Relaxed structures from a DFT study of Ga on Si's site near the interface of amorphous SiO2 on amorphous InGaZnO4

They can include metastable forms and reference structures, such as a clean host or a free molecule. Learned potentials proposed many of the starting structures, and made any amorphous part.

A periodic cell (Ga41In40O300Si69Zn40, charge -1), relaxed in HSE06:
490
Lattice="11 11 0 -11 11 0 0 0 26.3236" pbc="T T T"
Si 2.736 7.735 0.021
O -4.285 15.563 0.048
O -3.504 9.952 0.133
Si -1.821 10.033 0.136
O -6.307 10.134 0.067
Si 9.492 10.214 0.141
O 7.856 9.907 0.391
O 6.797 12.811 0.366
O -4.42 12.867 0.444
O 6.483 7.346 0.496
O -1.358 11.496 0.465
O -6.503 14.726 0.548
O 1.574 18.318 0.532
O 1.208 7.6 0.603
Ga 6.35 11.01 0.625
O 9.87 11.678 0.574
Zn -2.268 13.104 0.563
O 4.624 14.602 0.594
Zn 0.28 16.797 0.634
Zn -2.165 2.223 0.67
Zn 0.38 5.757 0.687
Ga -4.836 11.119 0.741
O 2.086 13.434 0.665
O 2.133 2.273 0.765
In 5.012 5.851 0.782
O -1.509 6.096 0.769
O 2.261 10.46 0.819
In -5.681 5.688 0.937
O -8.944 10.219 0.864
O -1.623 17.197 0.967
O -4.402 7.326 1.099
O -0.811 20.053 1.056
O 3.906 7.812 1.163
O -1.264 9.002 1.274
In -2.641 18.89 1.413
Zn 2.92 14.747 1.941
Ga 0.971 19.676 1.857
Zn 2.899 3.752 1.98
In -2.503 7.425 1.986
Ga 0.498 8.588 2.103
O 0.968 4.684 2.246
In 1.811 11.913 2.168
O -2.028 14.179 2.152
O 0.959 15.656 2.169
O -2.032 3.274 2.283
In -9.199 11.879 2.251
Zn 4.51 9.237 2.428
O 5.953 10.693 2.385
O -5.043 10.713 2.494
O 4.163 5.316 2.649
O 4.239 16.292 2.683
Zn -6.436 9.313 2.789
O -8.268 8.396 2.85
Ga -0.398 14.549 2.858
Ga -0.367 3.558 2.955
O -0.536 7.265 3.12
O 0.568 10.258 3.092
O 0.096 18.459 3.082
O 1.995 8.135 3.207
O -5.114 13.739 3.196
O 5.901 13.72 3.217
O 0.709 21.202 3.152
O 8.065 8.529 3.344
O 3.411 10.65 3.314
O 0.396 12.98 3.33
O 0.361 1.946 3.362
O -7.572 10.865 3.395
O 3.061 13.343 3.373
Zn 7.763 13.427 3.488
O -7.973 13.459 3.485
Zn -3.239 13.485 3.457
Zn 3.482 6.933 3.657
O -3.019 8.49 3.727
Ga -5.592 15.427 3.732
Zn 7.315 10.25 3.779
Ga 5.495 15.402 3.801
O -4.107 16.478 3.8
Zn 3.6 17.897 3.772
O -4.046 5.534 3.906
Zn -3.672 10.271 3.872
In 4.905 12.015 3.924
Zn 0.766 16.832 3.86
Zn 0.695 5.929 3.978
O 4.997 8.131 4.114
In -6.064 12.137 4.056
Ga -8.828 9.743 4.184
Ga 2.062 9.737 4.193
O -2.536 11.819 4.237
O 8.46 11.78 4.233
O -5.955 8.128 4.344
Zn 6.734 7.341 4.462
O -0.739 15.499 4.47
O -0.678 4.468 4.584
In -0.454 11.576 4.626
In -1.17 19.064 4.582
In -0.451 0.54 4.664
Zn -4.273 7.309 4.906
In -1.254 8.122 4.882
O 2.336 6.05 4.997
O 2.342 17.065 4.962
Ga 2.466 13.107 5.13
O 6.082 10.778 5.224
Ga -8.548 13.12 5.207
O -4.912 10.84 5.297
In -2.704 15.973 5.32
In -2.63 4.881 5.377
O 1.649 11.461 5.376
O -6.319 15.483 5.439
O -9.372 11.484 5.456
O 4.702 15.523 5.461
O 7.241 14.135 5.608
O -3.749 14.151 5.589
O -2.642 18.005 5.575
O -0.666 20.731 5.609
O -8.454 8.942 5.749
O -0.51 9.788 5.702
O 2.625 8.966 5.768
O 4.165 12.765 5.825
O -2.544 6.866 5.904
Zn 4.959 9.198 5.913
O -6.857 12.783 5.935
Zn -5.995 9.27 6.021
O 0.11 6.997 6.121
O 0.061 17.991 6.091
O 1.791 14.487 6.196
O -0.987 1.792 6.317
O 1.803 3.474 6.336
Ga 3.098 4.906 6.313
In 7.84 12.187 6.335
O -0.95 12.833 6.286
Zn -0.217 14.638 6.259
Ga 3.08 15.9 6.301
Zn -0.196 3.574 6.396
In -3.124 12.238 6.354
Ga 1.852 7.458 6.506
Ga 1.786 18.443 6.509
Ga -5.385 14.506 6.733
Ga 5.619 14.518 6.75
O -4.814 7.946 7.032
O 6.105 7.954 7.022
O -1.635 15.816 7.229
O -1.608 4.742 7.319
In -9.037 10.424 7.293
In 1.977 10.426 7.264
O -2.838 10.495 7.443
O 2.944 6.32 7.476
O 8.115 10.497 7.481
O 2.895 17.311 7.459
Zn -1.03 20.736 7.495
Ga -1.016 6.569 7.559
Zn -0.971 9.791 7.597
O -6.804 10.117 7.605
O 4.221 10.12 7.57
Ga 4.442 11.936 7.553
O -4.925 12.816 7.595
O 6.05 12.821 7.583
Ga -0.978 17.582 7.567
O -4.467 4.892 7.707
Ga -6.558 11.947 7.667
O -4.47 15.897 7.671
Ga -3.496 8.848 7.922
Ga 7.444 8.829 7.871
O -7.053 14.826 7.899
O 3.922 14.836 7.874
O 1.521 8.576 8.205
O 2.705 12.22 8.157
O -1.871 19.056 8.197
O 1.52 19.56 8.202
Zn -0.736 1.565 8.346
O -1.81 8.098 8.261
O -8.318 12.194 8.251
Zn -0.682 12.631 8.304
Ga 2.322 2.965 8.448
Zn -5.288 6.617 8.447
Zn 5.648 6.612 8.381
O -10.785 10.884 8.416
O 0.282 10.962 8.436
O -2.557 13.237 8.427
O 8.406 13.203 8.455
Ga 2.339 13.963 8.465
Ga -3.066 4.014 8.606
Ga -3.065 15.045 8.57
O 0.515 14.221 8.739
O 0.483 3.174 8.766
O 0.336 6.094 8.808
O 0.342 17.114 8.822
In 2.269 6.939 9.411
Ga -4.235 12.512 9.392
Ga 6.73 12.496 9.396
In 2.283 17.945 9.414
O -6.665 7.631 9.532
O 4.316 7.628 9.52
O 6.836 9.14 9.611
O -4.16 9.157 9.629
Ga -0.241 4.613 9.696
In -6.266 9.617 9.738
In 4.734 9.611 9.686
O -5.995 11.715 9.69
O 4.987 11.707 9.703
Ga -0.228 15.625 9.704
Zn -6.225 15.06 9.803
Zn 4.769 15.06 9.806
O -4.412 14.324 9.917
O 6.564 14.314 9.93
O -2.062 15.869 9.912
O -2.074 4.842 9.954
Zn 0.905 9.623 9.992
Zn 0.861 20.611 9.989
O -7.939 14.007 10.248
O 3.076 13.997 10.246
O -4.667 17.179 10.423
O -4.668 6.192 10.452
O 3.518 5.536 10.579
O 3.519 16.535 10.583
O -8.154 10.117 10.775
O 2.837 10.112 10.756
O -3.345 11.771 10.817
O 7.628 11.77 10.825
In -2.661 9.77 10.904
In 8.322 9.784 10.868
O -0.69 10.375 10.865
O 10.3 10.378 10.906
In -7.858 12.119 11.018
In 3.174 12.103 11.019
O 1.391 7.975 11.099
O 1.387 18.99 11.099
Ga -3.045 5.839 11.234
Ga -3.041 16.856 11.205
O 0.535 4.95 11.343
Ga -6.203 6.735 11.334
Ga 4.805 6.738 11.299
O 0.549 15.959 11.344
O -1.201 13.519 11.45
O -1.215 2.497 11.492
Zn 2.378 4.284 11.543
Zn 2.378 15.265 11.544
O -1.972 7.237 11.702
O -1.954 18.244 11.693
In -3.234 13.686 11.788
In 7.751 13.667 11.802
Ga -0.385 0.9 11.931
Ga -0.373 11.913 11.871
O 4.787 8.499 12.032
O 1.322 12.595 12.021
O 1.31 1.584 12.054
O -6.232 8.499 12.092
In 0.156 6.897 12.369
O -5.232 13.534 12.364
O 5.746 13.546 12.38
In 0.155 17.913 12.374
O -3.357 4.63 12.591
Zn -0.428 14.852 12.648
O -3.346 15.647 12.568
Zn -0.428 3.85 12.658
In -8.274 8.931 12.738
In 2.73 8.916 12.712
O -3.391 9.519 12.821
O 7.627 9.521 12.8
O 4.624 5.735 13.074
O -7.34 12.173 13.078
O 3.648 12.15 13.088
O 4.618 16.727 13.081
O 2.246 6.877 13.393
O -1.03 11.059 13.431
O 2.243 17.878 13.381
O 2.517 4.2 13.473
Zn -2.456 7.922 13.519
Ga -5.205 9.228 13.542
Ga 5.816 9.21 13.472
O 9.984 11.046 13.506
O 2.514 15.189 13.478
Zn -2.439 18.931 13.508
O 5.986 11.163 13.64
Si -5.829 12.574 13.553
Si 5.159 12.56 13.552
O -0.662 5.506 13.724
O -0.567 8.393 13.695
O -5.013 11.169 13.673
O -0.687 16.506 13.694
O -9.572 10.117 13.807
O 1.406 10.121 13.757
Zn -3.041 11.243 13.793
Zn 7.962 11.209 13.832
O -0.555 19.395 13.763
Si 3.184 5.65 13.905
In 6.009 15.238 13.912
In -4.98 15.254 13.893
Si 3.17 16.645 13.898
In 1.976 2.115 14.032
O -2.702 13.14 14.047
In 1.963 13.082 14.031
O 8.282 13.113 14.045
Si -0.127 9.877 14.149
O -0.083 2.712 14.181
O -0.075 13.705 14.156
Si -0.1 20.876 14.224
O -4.284 7.795 14.41
O 6.731 7.788 14.378
O 4.169 9.234 14.463
O -6.833 9.295 14.573
O -5.808 13.574 14.792
O 5.146 13.555 14.798
Si -1.479 2.58 15.002
Si -1.45 13.57 15.008
Si -1.166 16.491 15.235
Si -1.18 5.474 15.252
O -2.287 6.666 15.429
O -2.283 17.664 15.432
O -4.596 5.344 15.526
O 3.495 5.679 15.492
O -4.576 16.343 15.515
O 3.468 16.695 15.485
O -1.871 4.051 15.563
Si -3.93 6.762 15.624
O -1.789 15.047 15.602
Si -3.926 17.767 15.608
O -0.615 10.011 15.705
O -0.513 21.064 15.801
Si 4.167 9.726 16.013
O 2.093 13.036 16.02
O -8.731 13.119 15.989
Si -6.836 9.805 16.126
O 5.501 10.616 16.224
O -1.155 12.548 16.218
O 0.102 16.81 16.168
O -1.179 1.611 16.252
O 0.05 5.692 16.252
O -5.539 10.747 16.334
O 2.864 10.57 16.389
O 8.008 10.836 16.432
O -3.037 10.881 16.519
O -8.139 10.632 16.572
Si -1.418 11.022 16.671
Si 9.609 11.08 16.7
Si 3.678 5.186 17.031
O -4.262 7.438 17.047
O 6.722 7.457 17.02
O 4.291 8.506 17.042
Si 3.65 16.196 17.017
Si 2.571 11.994 17.119
O -6.5 14.822 17.102
O 4.443 14.814 17.075
O -6.647 8.582 17.151
Si 6.607 11.263 17.179
Si -8.41 12.126 17.183
Si -4.407 11.304 17.318
O 6.401 12.863 17.307
O 2.186 5.03 17.65
O -4.614 12.89 17.572
O 2.155 16.046 17.642
Si 0.677 5.591 17.723
Si 0.646 16.622 17.661
Si 5.335 7.58 17.845
Si -5.638 7.569 17.888
O 3.905 12.442 17.934
Si 5.049 13.576 17.882
O 4.519 17.201 17.945
O 4.533 6.196 17.975
O -7.145 12.561 18.122
Si -5.963 13.672 18.076
O -0.951 10.723 18.18
O -9.668 12.057 18.188
O 0.684 7.112 18.286
O 9.973 10.932 18.256
O 1.473 11.733 18.271
O 0.653 18.091 18.352
O -0.363 15.658 18.486
O -0.235 4.649 18.681
O 6.569 10.651 18.665
O -4.398 10.577 18.76
Si 0.065 11.673 19.018
O -0.681 13.092 19.003
Si 0.051 0.816 19.1
O -5.124 8.111 19.338
O 5.804 8.212 19.261
O 5.441 14.097 19.375
O -0.677 2.195 19.518
O -5.61 14.352 19.515
O 2.695 8.251 19.618
Si -0.601 14.55 19.634
O 2.737 19.157 19.639
Si 1.243 7.545 19.726
Si 5.941 9.736 19.826
Si 1.302 18.42 19.782
Si -4.982 9.635 19.919
Si -0.447 3.715 19.981
O 4.424 10.152 20.238
O -6.503 9.999 20.338
O -10.51 11.034 20.425
O 3.138 14.843 20.373
O 3.195 4.294 20.519
O 0.242 8.579 20.461
O 0.283 11.17 20.535
O -1.94 14.77 20.509
O 1.548 17.023 20.539
O 1.363 6.23 20.617
Si 4.728 14.825 20.608
O 0.363 19.414 20.644
O 0.634 14.567 20.658
Si 3.445 9.014 20.84
Si -6.254 15.05 20.826
O 5.158 16.378 20.781
O -1.753 4.21 20.853
Si -7.508 8.873 20.886
O 0.793 3.771 21.003
Si 1.842 15.527 21.033
O 6.839 9.898 21.14
Si 1.922 4.889 21.302
O 5.345 5.488 21.269
O -4.133 9.808 21.272
Si 0.681 9.849 21.369
Si 0.826 20.796 21.378
O 4.311 7.949 21.692
O -8.609 9.665 21.747
O 2.269 9.74 21.696
O -6.823 7.702 21.784
Si -5.951 6.375 22.04
O 5.066 14.069 21.991
O 6.903 7.323 22.099
O -6.065 14.039 22.069
Si -2.149 14.997 22.091
Si 5.349 6.807 22.207
O -4.422 6.822 22.298
O -2.118 16.601 22.296
Si -2.059 4.055 22.422
Si 7.003 10.499 22.635
O -3.52 14.309 22.581
O 2.002 15.62 22.623
O 6.275 11.932 22.722
O 7.608 14.212 22.697
O 2.239 5.288 22.805
O -0.095 9.829 22.775
Si -4.159 10.427 22.792
O 8.596 10.761 22.822
O -4.78 11.921 22.828
O -1.716 19.204 22.804
O 0.111 21.026 22.783
O -2.077 8.095 22.855
Si -2.727 17.961 22.866
Si -4.876 13.517 23.012
Si 6.182 13.493 22.99
O -0.916 14.448 22.982
O -2.582 10.657 23.145
O -0.765 3.471 23.18
O -2.308 5.502 23.21
Si -3.131 6.95 23.208
O 4.41 16.538 23.306
Si 9.664 9.681 23.355
Si -1.506 9.509 23.457
O 5.08 6.599 23.787
O -4.854 9.41 23.816
O 6.468 9.608 23.839
Si 2.965 15.961 23.848
Ga 2.404 4.958 24.536
O 5.75 13.801 24.519
O -5.225 13.874 24.546
O -3.057 17.735 24.451
Si -0.54 14.457 24.558
O 2.955 3.257 24.728
Si -0.245 3.416 24.71
O 2.978 14.604 24.741
O 2.338 17.204 24.677
O -3.564 6.987 24.773
O 0.65 13.391 24.783
O 0.637 2.096 24.926
In 6.189 7.947 24.875
O -1.226 20.757 24.946
O 2.829 11.858 24.985
O -8.212 8.895 25.07
O -1.323 9.389 25.051
O -8.121 11.633 25.136
O 0.587 4.768 25.192
O -0.248 15.927 25.205
O 2.946 8.955 25.264
O -1.971 14.142 25.307
Si 2.165 13.312 25.369
Si -8.813 13.077 25.464
O -1.615 3.457 25.577
In -2.527 5.333 25.573
In -4.92 8.441 25.628
In -2.436 16.201 25.73
Si 2.72 18.391 25.695
O 3.081 6.212 25.754
Si -7.921 10.246 25.932
Si 3.215 10.502 25.851
O -6.714 7.128 26.14
O 4.812 10.516 26.137
Si 5.917 14.083 26.101
Si -5.166 14.208 26.12
O -4.204 4.463 26.299
